[HSE06 hybrid DFT] K2Ag2ThS4 (C2/m), -0.8% uniaxial strain along [100]: longest Ag bond length in the first coordination shell = 2.909 Å, average strain perpendicular to the loading direction = 0.169 %
[r2SCAN meta-GGA] monoclinic ordered AgAlS0.5Te0.5Se (C2), ε_biax = +1% in the (001) plane: longest Ag bond length in the first coordination shell = 2.789 Å, lattice strain perpendicular to the (001) planes = -1.228 %
[r2SCAN meta-GGA] orthorhombic Au5Ag (Cmmm), uniaxial [010] strain of -1%: longest Ag bond length in the first coordination shell = 2.910 Å, average strain perpendicular to the loading direction = 0.457 %
[HSE06 hybrid DFT] orthorhombic Ag2CdSiS4 (Pmn21): longest Ag bond length in the first coordination shell = 2.585 Å
[r2SCAN+D3(BJ)] monoclinic AgAuS (P21/m), ε_biax = -1% in the (100) plane: longest Ag bond length in the first coordination shell = 2.509 Å, lattice strain perpendicular to the (100) planes = 1.428 %
[r2SCAN meta-GGA] CaAg4P2 (Cmmm), +1.6% biaxial strain in the (001) plane: longest Ag bond length in the first coordination shell = 2.929 Å, lattice strain perpendicular to the (001) planes = -1.701 %
[r2SCAN meta-GGA] monoclinic Ag4AuSn (C2), uniaxial [001] strain of -2.4%: longest Ag bond length in the first coordination shell = 2.987 Å, average strain perpendicular to the loading direction = 0.973 %
[r2SCAN meta-GGA] Ag2HgGeSe3Te (Cm), at 2 GPa: longest Ag bond length in the first coordination shell = 2.800 Å, relative volume variation = -4.953 %
[r2SCAN meta-GGA] orthorhombic Nb6Cu3Ag (Amm2), ε_biax = -2.25% in the (010) plane: longest Ag bond length in the first coordination shell = 3.312 Å, lattice strain perpendicular to the (010) planes = 1.946 %
[r2SCAN meta-GGA] orthorhombic Au3Ag4 (Immm), uniaxial [010] strain of +1.2%: longest Ag bond length in the first coordination shell = 2.930 Å, average strain perpendicular to the loading direction = -0.488 %
[HSE06 hybrid DFT] monoclinic BaAg2SnS2Se2 (C2), ε_biax = -1% in the (001) plane: longest Ag bond length in the first coordination shell = 3.191 Å, lattice strain perpendicular to the (001) planes = 0.818 %
[r2SCAN meta-GGA] monoclinic NiPdAg2O4 (P2/m), ε_biax = +1% in the (001) plane: longest Ag bond length in the first coordination shell = 2.162 Å, lattice strain perpendicular to the (001) planes = -1.023 %
[HSE06 hybrid DFT] Ag2Ga2S3Te (C2), +1.5% biaxial strain in the (010) plane: longest Ag bond length in the first coordination shell = 2.785 Å, lattice strain perpendicular to the (010) planes = -1.839 %
[HSE06+D3] AgHS (Aem2), -1.5% biaxial strain in the (100) plane: longest Ag bond length in the first coordination shell = 2.367 Å, lattice strain perpendicular to the (100) planes = 2.639 %
[r2SCAN meta-GGA] ε-Ag3Sn (Pmmn), ε_biax = +2% in the (001) plane: longest Ag bond length in the first coordination shell = 3.071 Å, lattice strain perpendicular to the (001) planes = -2.235 %
[r2SCAN meta-GGA] orthorhombic Cs4AgI3 (Cmmm): longest Ag bond length in the first coordination shell = 3.860 Å
[r2SCAN meta-GGA] orthorhombic Ag3Sb (Pmmn), ε_biax = +2.25% in the (010) plane: longest Ag bond length in the first coordination shell = 3.194 Å, lattice strain perpendicular to the (010) planes = -2.223 %
[r2SCAN meta-GGA] orthorhombic SrAgIn (Imm2), ε_biax = -1.5% in the (001) plane: longest Ag bond length in the first coordination shell = 3.634 Å, lattice strain perpendicular to the (001) planes = 1.533 %
[DFT (PBEsol)] monoclinic Ag3SnF7 (Cm): longest Ag bond length in the first coordination shell = 2.542 Å